[PBEsol] HfO2 (hafnium dioxide) (Pca21): energy difference ΔE with respect to the P21/c phase = 19.81 meV per atom